DFT results

Formula; Symmetry; Theory; Bulk modulus [GPa]
PAsO₄; Cmcm; PBE; 78